Computed values

| Formula | Space group | System | Functional | Result |
|---|---|---|---|---|
| rhombohedral InGa$_{4}$Sb$_{5}$ | R3m | - | HSE06 | theoretical E$_{gap}$ 0.44 eV |
| CaZr4O9 | C2/m | - | HSE06 with spin-orbit coupling where it matters, at 300 K | conduction-band DOS effective mass from HSE06 1.94 m0 |
| (100)-oriented monoclinic HfZrNiP surface | P2$_{1}$/m | no spin | r2SCAN | surface energy per unit area 2.09 J/m² |
| orthorhombic Ta$_{5}$Au | Cmmm | dilute solid solution of vanadium | r2SCAN | V solution enthalpy -0.35 eV; ΔH$_{sol}$(V) at saturation -0.16 eV; relaxation volume of the V solute -2.9 Å³ |